Relaxed structures from a DFT study of an In vacancy near the interface of Al2O3 on In0.5Ga0.5As(110)

They can include metastable forms and reference structures, such as a clean host or a free molecule. Learned potentials proposed many of the starting structures, and made any amorphous part.

A periodic cell (Al60As54Ga30H4In23O90, charge -2, net moment 1 μB), relaxed in r2SCAN:
261
Lattice="11.849 0 0 0 12.4576 0 0.4713 -0.3127 30.4117" pbc="T T T"
As 7.364 8.489 0.126
As 1.864 4.355 0.214
As 1.639 8.419 0.219
As 7.565 4.359 0.407
As 1.897 0.331 0.57
Ga 8.982 10.248 0.62
As 7.994 0.131 0.681
Ga 3.364 2.461 0.661
Ga 9.229 2.489 0.734
Ga 8.827 6.624 0.695
Ga 2.785 10.476 0.865
Ga 2.864 6.468 1.025
H 8.86 0.239 1.916
As 10.475 6.052 2.415
In 6.136 8.473 2.446
In 6.09 0.101 2.529
In 0.097 8.242 2.466
As 10.533 10.468 2.531
In 0.07 0.325 2.558
In 6.146 4.325 2.606
As 4.475 10.501 2.605
As 4.61 2.236 2.704
As 10.678 2.626 2.703
As 4.548 6.405 2.738
As 1.623 4.286 4.255
Ga 9.126 6.355 4.479
As 1.748 0.133 4.599
As 7.698 0.114 4.613
Ga 9.11 2.197 4.551
As 1.736 8.366 4.562
As 7.714 8.421 4.551
Ga 9.077 10.496 4.574
Ga 3.021 2.304 4.676
As 7.733 4.288 4.657
Ga 3.048 6.237 4.739
Ga 3.053 10.479 4.657
In 0.221 4.243 6.472
As 10.412 6.296 6.632
In 0.132 8.385 6.631
In 6.093 8.396 6.628
In 0.143 0.118 6.668
In 6.077 0.102 6.677
As 4.464 2.174 6.711
As 10.408 2.195 6.686
In 6.078 4.244 6.689
As 4.489 6.325 6.738
As 4.478 10.468 6.68
As 10.408 10.483 6.67
Ga 9.052 2.154 8.746
As 1.703 4.228 8.692
Ga 9.056 6.29 8.716
As 1.718 8.379 8.73
As 7.685 8.37 8.728
Ga 3.095 10.449 8.733
Ga 9.026 10.465 8.725
As 1.735 0.074 8.758
As 7.661 0.086 8.775
Ga 3.088 2.168 8.78
As 7.674 4.219 8.775
Ga 3.082 6.296 8.759
In 11.979 0.052 10.833
As 10.372 2.13 10.847
In 6.056 4.194 10.838
In 11.992 4.195 10.809
As 4.463 6.272 10.804
As 10.38 6.272 10.841
In 6.072 8.336 10.802
In 11.972 8.367 10.814
As 4.49 10.425 10.771
As 10.352 10.44 10.82
In 6.051 0.071 10.853
As 4.438 2.129 10.878
Ga 3.169 10.408 12.844
Ga 8.904 10.435 12.839
As 1.756 -0.007 12.904
Ga 8.967 2.106 12.896
As 1.766 4.181 12.901
Ga 8.982 6.247 12.908
Ga 3.111 6.267 12.854
As 1.754 8.349 12.87
As 7.597 8.307 12.939
As 7.566 0.065 12.99
Ga 3.111 2.084 12.991
As 7.586 4.184 12.969
In 11.843 -0.058 14.84
As 10.452 2.115 14.869
In 11.939 8.372 14.9
As 10.257 10.345 14.859
As 4.548 10.452 14.893
In 12.028 4.168 14.978
As 4.34 6.235 14.99
As 10.409 6.236 14.953
In 5.943 4.147 15.057
In 5.993 8.285 15.05
As 4.414 2.039 15.157
In 6.231 0.051 15.319
Ga 2.556 6.441 16.717
Ga 2.961 10.297 16.738
As 1.547 -0.111 16.934
As 7.868 3.962 16.888
Ga 8.927 10.334 16.945
Ga 2.753 2.001 17.035
Ga 9 6.135 16.978
Ga 9.449 1.906 17.11
As 1.324 8.473 17.138
As 7.56 8.183 17.195
As 1.425 4.225 17.302
As 7.83 0.06 17.445
H 3.874 10.361 18.028
H 7.134 4.023 18.205
O 3.541 6.584 18.346
O 10.623 2.699 18.42
O 10.26 9.946 18.377
O 9.955 5.516 18.819
O 3.341 1.429 18.884
Al 11.229 4.292 18.961
O 5.021 4.026 19.13
O 10.394 0.355 19.165
Al 11.014 11.275 19.242
Al 2.066 0.085 19.306
Al 3.823 5.235 19.418
O 5.176 8.946 19.517
Al 3.848 7.803 19.584
O 5.895 11.733 19.569
Al 7.024 8.485 19.688
O 0.81 11.089 19.744
O 8.722 7.642 19.82
Al 9.726 9.062 19.822
Al 11.026 1.737 20.009
Al 4.065 2.609 19.979
O 8.002 9.925 20.013
O 1.024 1.313 20.241
O 2.823 4.013 20.221
Al 9.004 6.008 20.236
Al 4.83 10.583 20.164
O 3.169 11.252 20.3
O 5.96 2.223 20.377
Al 6.269 3.945 20.409
O 2.31 8.359 20.376
O 7.369 5.33 20.524
O 0.831 5.725 20.463
O 4.537 6.468 20.521
Al 6.285 0.537 20.605
O 10.987 3.569 20.654
Al 1.897 10.089 20.652
O 11.227 8.432 20.767
O 10.182 10.673 20.89
Al 0.819 7.379 20.969
O 7.964 0.367 21.181
Al 8.446 11.13 21.166
O 6.747 7.886 21.443
Al 1.72 4.584 21.475
Al 5.942 6.277 21.612
Al 1.875 1.727 21.73
O 3.592 2.04 21.661
O 10.413 1.203 21.752
O 9.88 5.907 21.826
O 5.457 4.461 21.901
O 5.163 10.091 21.916
O 5.284 0.288 22.022
Al 11.202 9.842 22.116
Al 10.317 4.17 22.186
O 1.142 9.825 22.222
Al 8.638 1.449 22.414
O 1.194 3.156 22.456
O 8.85 3.254 22.641
Al 6.57 9.228 22.603
O 2.659 5.369 22.747
O 7.862 10.486 22.699
O 1.336 0.437 22.806
O 0.584 7.051 22.773
Al 4.981 1.858 22.928
Al 11.396 0.393 22.977
Al 10.639 7.106 23.009
Al 4.754 11.43 23.03
O 5.194 6.512 23.182
O 6.782 2.032 23.259
O 10.358 8.821 23.29
Al 4.364 4.918 23.368
O 11.03 11.207 23.387
O 3.123 11.016 23.574
O 11.249 4.334 23.662
Al 1.979 9.687 23.82
O 8.901 0.455 23.927
Al 1.971 6.561 23.931
O 2.893 8.155 23.919
Al 7.631 3.362 24.044
O 4.41 3.274 24.055
Al 0.608 2.904 24.223
O 6.157 8.615 24.203
O 6.045 11.409 24.229
Al 2.412 0.213 24.277
O 4.223 0.735 24.263
O 11.265 1.551 24.306
Al 4.527 7.562 24.41
Al 7.818 11.483 24.355
O 10.09 6.554 24.583
O 6.795 4.654 24.746
Al 10.692 10.034 24.706
O 2.085 1.987 24.818
O 3.617 5.908 24.917
O 0.597 9.465 24.934
O 8.901 10.273 25.128
Al 9.76 1.425 25.182
Al 11.244 5.198 25.23
O 8.76 2.874 25.374
O 0.913 6.246 25.396
Al 5.487 0.064 25.539
Al 3.675 2.483 25.467
O 1.856 11.852 25.669
O 12.101 3.679 25.811
Al 6.538 8.329 25.909
O 7.279 0.017 26.008
O 7.499 6.842 26.139
Al 9.254 6.877 26.109
O 4.846 7.951 26.155
Al 6.748 5.176 26.393
O 4.867 1.541 26.517
O 4.633 11.231 26.484
O 2.967 3.766 26.639
Al 3.738 5.398 26.612
O 10.853 10.358 26.606
O 10.195 5.524 26.729
Al 0.759 9.702 26.74
O 2.549 9.481 26.808
O 9.982 1.347 26.914
Al 8.872 9.962 26.88
Al 2.878 11.27 26.925
O 7.045 9.644 26.966
Al 1.158 6.617 27.146
Al 8.812 2.886 27.201
Al 1.299 3.509 27.214
O 5.282 5.27 27.236
O 9.458 8.263 27.182
O 2.87 6.742 27.447
Al 3.712 8.348 27.481
O 7.563 4.116 27.558
O 12.129 8.074 27.552
Al 7.705 0.114 27.737
Al 5.649 10.475 27.768
O 0.687 5.081 27.957
O 0.959 11.052 28.009
O 8.977 11.359 27.977
O 3.106 0.168 28.114
O 0.899 2.016 28.079
Al 4.736 0.912 28.203
O 7.775 1.791 28.225
O 10.219 3.415 28.294
Al 10.781 5.076 28.341
Al 10.871 11.149 28.314
Al 10.98 1.782 28.366
O 6.085 12.088 28.428
Al 10.638 8.109 28.567
O 4.643 9.336 28.556
Al 1.356 0.239 28.768
Al 6.748 3.11 28.937
O 11.32 0.219 29.065
O 5.189 2.236 29.289
H 2.977 4.262 29.257
O 10.447 6.5 29.304
O 10.595 9.688 29.35

A periodic cell (Al60As54Ga30H4In23O90, charge -4, net moment 1 μB), relaxed in r2SCAN:
261
Lattice="11.849 0 0 0 12.4576 0 0.4713 -0.3127 30.4117" pbc="T T T"
As 7.276 8.382 0.145
As 1.482 8.34 0.157
As 1.552 0.124 0.294
Ga 2.952 6.255 0.309
As 7.601 4.371 0.466
Ga 2.654 2.309 0.726
Ga 8.862 10.121 0.722
As 7.739 0.047 0.796
Ga 8.852 6.624 0.772
Ga 2.574 10.405 0.805
Ga 8.831 2.311 1.071
H 8.554 12.405 2.065
In 11.783 0.166 2.414
In 0.074 8.171 2.406
In 5.908 8.28 2.405
In 5.912 4.276 2.534
As 10.454 5.989 2.477
As 4.231 6.262 2.5
In 5.761 0.062 2.583
As 4.293 2.207 2.572
As 10.387 10.35 2.613
As 4.299 10.369 2.553
As 10.569 2.49 2.705
As 1.457 4.173 4.272
As 1.613 0.04 4.521
Ga 8.998 6.268 4.464
As 7.533 8.306 4.516
As 7.501 0.041 4.608
Ga 8.961 2.102 4.552
As 7.568 4.191 4.589
Ga 2.929 6.126 4.602
As 1.637 8.279 4.551
Ga 2.935 10.394 4.623
Ga 8.876 10.398 4.582
Ga 2.89 2.217 4.652
In 0.109 4.16 6.496
In 11.883 0.024 6.607
As 10.285 6.206 6.633
In 5.964 8.288 6.617
In 11.865 8.293 6.599
As 10.276 10.393 6.648
In 5.959 0.019 6.715
As 4.353 2.09 6.697
As 10.291 2.105 6.675
In 5.976 4.158 6.667
As 4.359 6.218 6.655
As 4.37 10.382 6.66
As 1.639 -0.007 8.721
As 1.616 4.146 8.706
Ga 3.004 6.21 8.709
Ga 8.957 6.206 8.72
As 1.626 8.293 8.705
As 7.583 8.287 8.718
Ga 3.007 10.367 8.711
Ga 8.937 10.379 8.718
As 7.577 0.002 8.791
Ga 3.005 2.087 8.766
Ga 8.966 2.072 8.752
As 7.578 4.133 8.77
In 11.924 -0.015 10.823
In 11.932 4.115 10.833
As 4.398 6.192 10.772
As 10.31 6.189 10.837
In 6.003 8.263 10.811
In 11.901 8.282 10.802
As 4.415 10.354 10.758
As 10.298 10.367 10.794
In 5.993 -0.005 10.882
As 4.38 2.055 10.869
As 10.309 2.055 10.856
In 6.008 4.119 10.873
Ga 3.058 6.193 12.83
Ga 3.095 10.326 12.828
Ga 8.886 10.371 12.826
As 1.708 -0.065 12.904
As 1.719 4.105 12.921
Ga 8.957 6.173 12.926
As 7.577 8.248 12.931
As 1.687 8.268 12.859
As 7.552 0.004 13.001
Ga 3.083 2.022 12.99
Ga 8.969 2.05 12.962
As 7.561 4.115 13.014
As 10.246 10.291 14.843
As 4.517 10.394 14.845
In 11.816 -0.085 14.862
As 4.352 6.186 14.931
In 11.919 8.315 14.926
As 10.389 2.056 15.023
In 12.022 4.08 15.033
As 10.407 6.157 14.976
In 5.981 8.233 15.039
As 4.449 2.009 15.136
In 5.998 4.122 15.174
In 6.21 -0.025 15.312
Ga 2.624 6.453 16.663
Ga 2.981 10.305 16.724
As 1.581 -0.08 16.947
Ga 8.898 10.254 16.917
Ga 2.807 2.033 17.006
As 7.945 3.785 17.02
Ga 9.013 5.984 17.006
As 1.361 8.465 17.141
As 7.583 8.036 17.172
As 1.528 4.275 17.305
As 7.813 -0.047 17.418
Ga 9.638 1.763 17.449
H 3.95 10.385 17.975
H 7.189 3.995 18.321
O 3.601 6.607 18.323
O 10.346 9.981 18.283
O 11.008 2.8 18.539
O 3.429 1.417 18.915
O 10.028 5.484 18.926
O 10.5 0.473 19.114
O 5 4.022 19.152
Al 11.425 4.428 19.183
Al 11.017 11.322 19.21
Al 2.141 0.117 19.31
Al 3.801 5.239 19.394
Al 3.899 7.807 19.573
Al 7.084 8.391 19.616
O 5.191 8.994 19.582
Al 9.784 9.063 19.717
O 8.086 9.824 19.692
O 0.825 11.14 19.745
O 8.817 7.614 19.907
Al 11.244 1.801 20.038
Al 4.05 2.639 20.019
O 6.313 11.517 20.095
O 1.167 1.309 20.343
O 2.802 4.038 20.257
Al 9.052 5.977 20.305
O 3.239 11.237 20.263
O 5.972 2.25 20.419
Al 6.282 3.969 20.392
O 0.752 5.648 20.436
O 2.337 8.32 20.353
Al 4.895 10.572 20.352
O 4.552 6.454 20.516
Al 1.922 10.064 20.545
O 7.384 5.348 20.565
O 11.349 8.51 20.65
Al 6.359 0.631 20.782
O 11.001 3.574 20.837
O 10.11 10.695 20.77
Al 8.143 11.151 20.771
Al 0.83 7.349 20.913
O 8.088 0.476 21.147
O 6.722 7.901 21.387
Al 1.698 4.551 21.543
Al 5.966 6.27 21.605
O 3.592 2.105 21.712
O 10.72 1.151 21.751
Al 1.904 1.737 21.877
O 5.474 4.449 21.918
O 9.87 5.877 21.946
Al 11.228 9.901 21.975
O 5.276 0.36 22.091
O 5.016 10.134 22.121
O 1.243 9.914 22.169
Al 9.055 1.361 22.274
Al 10.269 4.144 22.346
O 7.811 10.423 22.394
O 1.188 3.157 22.597
Al 6.5 9.205 22.551
O 8.789 3.091 22.665
O 2.678 5.396 22.735
O 0.62 7.022 22.722
O 1.453 0.429 23.008
Al 4.863 1.913 23.039
Al 11.506 0.374 23.128
Al 10.691 7.085 23.071
O 5.244 6.544 23.178
O 10.466 8.816 23.169
O 11.073 11.182 23.301
Al 4.798 11.553 23.267
Al 4.376 4.973 23.366
Al 2.029 9.621 23.742
O 8.994 0.383 23.75
O 11.181 4.313 23.844
O 2.948 8.13 23.825
O 6.494 1.902 23.916
Al 2.017 6.57 23.941
Al 8.015 11.323 23.95
O 4.32 3.362 24.077
O 4.133 0.663 24.176
Al 7.628 3.24 24.161
O 6.194 8.679 24.181
O 3.266 10.841 24.177
O 6.323 11.637 24.178
Al 4.579 7.598 24.416
Al 2.389 0.485 24.535
O 11.227 1.497 24.451
Al 0.53 2.933 24.462
Al 10.76 9.969 24.595
O 6.942 4.702 24.667
O 10.215 6.671 24.698
O 3.654 5.981 24.923
O 0.734 9.596 24.901
O 8.901 10.19 24.944
O 2.129 2.163 24.975
Al 6.041 0.572 25.324
Al 9.525 1.228 25.296
O 8.85 2.876 25.396
Al 11.324 5.257 25.392
O 0.968 6.367 25.41
Al 3.721 2.749 25.622
Al 6.614 8.456 25.901
O 7.773 0.421 25.997
O 12.214 3.793 26.017
O 7.583 6.961 26.075
O 4.885 8.122 26.126
Al 3.388 11.027 26.062
O 2.056 12.179 26.067
Al 9.332 6.975 26.211
Al 6.896 5.268 26.303
O 10.82 10.297 26.343
O 5.038 11.435 26.278
O 5.05 1.744 26.353
Al 3.82 5.563 26.667
O 3.044 3.957 26.752
O 10.196 5.56 26.821
O 2.59 9.644 26.802
Al 0.709 9.904 26.758
Al 9.04 10.054 26.783
O 10.1 1.4 26.942
O 7.196 9.768 26.911
O 5.42 5.422 27.088
Al 9.044 3.022 27.222
Al 1.226 6.823 27.158
O 9.506 8.34 27.298
O 2.948 6.933 27.432
O 7.758 4.265 27.498
Al 3.8 8.519 27.521
Al 1.461 3.65 27.596
O 12.173 8.265 27.567
Al 5.842 10.697 27.69
Al 8.014 0.317 27.779
O 0.994 1.856 27.847
Al 1.784 0.211 27.976
O 0.726 5.351 27.977
O 0.58 11.291 27.978
O 9.129 11.406 27.965
Al 5.001 1.124 28.097
O 3.493 0.314 28.167
O 6.358 -0.169 28.306
Al 11.14 1.787 28.325
O 8.065 1.973 28.325
O 10.449 3.461 28.398
Al 10.875 5.182 28.443
O 4.8 9.559 28.451
Al 10.717 8.229 28.66
Al 10.797 11.408 28.785
Al 6.944 3.287 28.869
O 5.435 2.506 29.011
O 10.479 6.608 29.381
O 10.823 0.552 29.463
O 10.578 9.774 29.52
H 4.611 6.187 29.709
As 2.039 3.889 30.213

A periodic cell (Al60As54Ga30H4In23O90, charge -3), relaxed in r2SCAN:
261
Lattice="11.849 0 0 0 12.4576 0 0.4713 -0.3127 30.4117" pbc="T T T"
As 7.299 8.473 0.118
As 1.512 8.382 0.162
Ga 3.049 6.344 0.327
As 7.524 4.406 0.396
As 1.725 0.259 0.627
Ga 8.947 10.193 0.614
Ga 8.836 6.662 0.705
As 7.883 0.157 0.765
Ga 2.833 2.522 0.834
Ga 2.642 10.399 0.836
Ga 8.791 2.477 1.167
H 8.674 0.02 2.043
As 10.442 6.041 2.431
In 0.102 8.206 2.395
In 5.979 8.355 2.405
In 5.871 0.129 2.539
As 4.29 6.353 2.531
In 11.761 0.257 2.562
In 5.966 4.373 2.571
As 4.377 10.446 2.561
As 10.432 10.402 2.565
As 4.41 2.277 2.67
As 10.587 2.614 2.74
As 1.512 4.23 4.273
Ga 9.043 6.335 4.459
As 1.669 8.339 4.542
As 7.588 8.372 4.517
As 1.658 0.107 4.583
As 7.56 0.099 4.599
Ga 8.987 2.177 4.588
As 7.616 4.271 4.614
Ga 2.972 6.194 4.614
Ga 2.976 10.454 4.62
Ga 8.933 10.456 4.557
Ga 2.94 2.281 4.7
In 0.154 4.22 6.492
As 10.336 6.267 6.624
In 6.006 8.347 6.61
In 11.91 8.356 6.598
As 10.317 10.449 6.641
In 6.002 0.069 6.698
In 11.919 0.077 6.653
As 4.402 2.146 6.728
As 10.338 2.165 6.692
In 6.006 4.225 6.675
As 4.392 6.283 6.671
As 4.407 10.437 6.657
As 1.679 0.045 8.749
As 1.654 4.197 8.705
Ga 3.034 6.266 8.721
Ga 9.006 6.264 8.711
As 1.663 8.349 8.705
As 7.625 8.338 8.71
Ga 3.042 10.419 8.708
Ga 8.977 10.427 8.714
As 7.616 0.051 8.779
Ga 3.039 2.138 8.785
Ga 8.997 2.124 8.753
As 7.622 4.193 8.763
As 4.457 10.394 10.744
In 11.953 0.022 10.836
In 6.031 4.17 10.841
In 11.966 4.168 10.824
As 4.428 6.243 10.781
As 10.354 6.244 10.834
In 6.042 8.305 10.798
In 11.951 8.334 10.807
As 10.329 10.406 10.806
In 6.021 0.039 10.858
As 4.413 2.101 10.879
As 10.346 2.103 10.852
Ga 3.103 6.233 12.847
Ga 3.157 10.376 12.82
Ga 8.909 10.404 12.835
As 1.746 -0.035 12.906
Ga 8.972 2.082 12.916
As 1.752 4.148 12.913
Ga 8.991 6.225 12.914
As 1.743 8.316 12.864
As 7.598 8.279 12.925
As 7.573 0.038 12.978
Ga 3.106 2.057 12.991
As 7.592 4.163 12.967
As 4.577 10.422 14.842
In 11.862 -0.085 14.867
As 10.45 2.078 14.916
In 11.962 8.358 14.92
As 10.267 10.321 14.858
In 12.036 4.133 15.003
As 4.361 6.207 14.978
As 10.431 6.212 14.965
In 6.018 8.251 15.043
As 4.449 2.026 15.141
In 5.986 4.129 15.074
In 6.248 0.019 15.291
Ga 2.604 6.455 16.721
Ga 3.039 10.315 16.719
As 1.618 -0.101 16.927
As 7.903 3.905 16.923
Ga 2.812 2.013 17.024
Ga 9.038 6.074 17
Ga 8.968 10.285 16.963
As 1.388 8.499 17.139
Ga 9.51 1.837 17.198
As 7.594 8.111 17.182
As 1.479 4.237 17.303
As 7.826 0.004 17.437
H 4.018 10.418 17.957
H 7.145 4.024 18.221
O 10.349 9.941 18.346
O 10.707 2.731 18.433
O 3.587 6.615 18.351
O 10.005 5.496 18.833
O 3.428 1.434 18.876
Al 11.315 4.321 18.994
O 10.511 0.389 19.079
O 5.057 4.066 19.141
Al 2.133 0.109 19.3
Al 11.041 11.275 19.276
Al 3.861 5.272 19.434
O 5.235 8.977 19.528
Al 3.898 7.838 19.588
Al 7.086 8.407 19.667
O 8.794 7.587 19.833
Al 9.776 9.039 19.787
O 8.104 9.821 19.839
O 0.865 11.141 19.771
Al 11.153 1.752 19.974
Al 4.097 2.646 19.976
O 6.332 11.538 20.011
O 1.128 1.355 20.238
O 2.847 4.045 20.213
O 3.276 11.253 20.247
O 5.981 2.241 20.334
Al 9.074 5.969 20.276
Al 4.943 10.569 20.287
Al 6.299 3.963 20.428
O 2.362 8.391 20.377
O 0.874 5.758 20.468
O 4.588 6.504 20.525
O 7.425 5.319 20.559
O 11.077 3.586 20.679
O 11.275 8.465 20.74
Al 1.961 10.123 20.655
Al 6.367 0.624 20.752
O 10.138 10.702 20.837
Al 8.206 11.158 20.917
Al 0.863 7.418 20.981
O 8.088 0.483 21.132
O 6.785 7.903 21.442
Al 1.761 4.612 21.491
Al 5.977 6.295 21.636
O 10.603 1.189 21.704
O 3.632 2.109 21.666
Al 1.926 1.776 21.762
O 5.474 4.488 21.906
O 9.956 5.893 21.87
O 5.241 0.304 22.015
O 5.099 10.054 22.015
Al 11.184 9.888 22.069
Al 10.421 4.166 22.238
O 1.154 9.842 22.198
Al 8.909 1.432 22.319
O 1.235 3.194 22.498
O 8.942 3.208 22.616
Al 6.575 9.24 22.616
O 7.829 10.531 22.557
O 1.439 0.449 22.813
O 2.705 5.401 22.751
O 0.634 7.073 22.778
Al 11.524 0.393 22.981
Al 4.957 1.885 22.972
Al 10.699 7.12 23.051
Al 4.744 11.467 23.092
O 5.227 6.543 23.195
O 6.72 2.067 23.264
O 10.401 8.841 23.272
Al 4.4 4.946 23.393
O 11.08 11.229 23.366
O 3.115 11.012 23.625
O 8.962 0.476 23.843
O 11.295 4.32 23.758
Al 1.984 9.679 23.798
O 2.925 8.176 23.921
Al 7.663 3.334 23.995
Al 2.02 6.58 23.952
O 4.404 3.304 24.087
O 4.259 0.674 24.22
O 6.207 8.628 24.217
O 6.107 11.428 24.207
Al 7.869 11.505 24.247
Al 2.458 0.223 24.331
O 11.328 1.567 24.287
Al 0.676 2.93 24.337
Al 4.561 7.597 24.43
O 10.184 6.581 24.631
O 6.888 4.685 24.663
Al 10.732 10.057 24.689
O 2.152 1.991 24.834
O 3.652 5.952 24.927
O 0.637 9.516 24.948
Al 9.786 1.442 25.103
O 8.925 10.306 25.062
O 8.801 2.884 25.329
Al 11.33 5.195 25.324
O 0.961 6.299 25.411
Al 5.558 0.105 25.514
Al 3.679 2.579 25.537
O 1.902 11.896 25.751
O 12.231 3.708 25.945
Al 6.582 8.354 25.924
O 7.346 0.102 25.955
O 7.555 6.872 26.107
Al 9.307 6.893 26.127
O 4.878 8.017 26.171
Al 6.837 5.195 26.314
O 4.728 11.243 26.441
O 4.847 1.536 26.472
Al 3.799 5.468 26.64
O 10.85 10.416 26.575
O 3.032 3.85 26.663
O 10.057 1.365 26.804
O 10.174 5.486 26.753
Al 0.78 9.812 26.76
Al 8.929 10.012 26.834
O 2.574 9.558 26.896
Al 3.015 11.305 26.921
O 7.108 9.679 26.953
O 5.377 5.311 27.14
Al 8.914 2.921 27.16
Al 1.199 6.722 27.152
O 9.495 8.3 27.171
O 2.915 6.814 27.447
Al 1.468 3.612 27.506
O 7.666 4.153 27.497
O 12.142 8.164 27.537
Al 3.762 8.408 27.527
Al 7.75 0.179 27.689
Al 5.728 10.523 27.762
O 8.994 11.409 27.949
O 1.013 1.923 27.957
O 0.672 5.238 27.962
Al 11.121 1.785 28.134
O 0.854 11.11 28.068
O 3.187 0.118 28.188
Al 4.782 0.981 28.201
O 7.932 1.83 28.213
O 10.327 3.377 28.34
Al 10.8 5.097 28.376
Al 10.844 11.231 28.353
O 6.148 12.147 28.386
Al 10.668 8.156 28.569
O 4.709 9.414 28.567
Al 1.388 0.248 28.778
Al 6.832 3.151 28.844
O 11.238 0.35 29.09
O 5.335 2.333 29.103
O 10.417 6.543 29.305
O 10.54 9.734 29.36
H 4.715 6.324 29.753
As 2.163 3.987 30.23
